Simulation summary

monoclinic Pt5P5HS5Cl2 (space group Cc), (710) surface by r2SCAN => specific surface energy 0.7 J m⁻²
2H-LiNbSe2 (space group P63/mmc) by HSE06 with spin-orbit coupling where it matters, over all directions => me* 0.53 m_e
trigonal Li24B3As3(PO4)8 (space group P321) by HSE06 => computed lowest direct bandgap 1.19 eV, computed SOC-corrected band gap 1.18 eV
orthorhombic rhodium silicide (Rh5Si3) (space group Pbam), start: r²SCAN by G0W0 from r²SCAN => hot-electron lifetime at 2 eV (G0W0) 7.1 fs, hot-electron inelastic mean free path at 2 eV calculated with G0W0 3.1 nm, quasihole lifetime at 2 eV from one-shot GW 5.3 fs, G0W0 hole inelastic mean free path at 2 eV 1.0 nm, hot-electron inelastic mean free path at 5 eV calculated with G0W0 1.2 nm
tetragonal strontium iridium arsenide (SrIr2As2) (space group P4/nmm) by r2SCAN => bulk modulus 139 GPa
trigonal calcium gallium arsenide (CaGa4As4) (space group P-3m1) by r2SCAN => cell volume per atom 23 A^3/atom
cubic V2MnOs intermetallic (space group Fm-3m) by r2SCAN => ΔEf -0.3 eV atom⁻¹
hexagonal TlBi2 intermetallic (space group P6/mmm) by PBEsol => phonon-limited resistivity along the most conductive direction at 300 K, including spin-orbit coupling 40.38 μΩ cm, resistivity anisotropy ρ_max/ρ_min with SOC 1.21, phonon contribution to the resistivity at 77 K (Ziman formula, spin-orbit effects included) 11.16 μΩ cm, phonon-limited temperature coefficient of resistivity α (300 K, SOC included) 0.336 % per K, Drude momentum relaxation time at T = 300 K including spin–orbit interaction 2.7 fs, ħω_p (PBEsol+SOC) 6.35 eV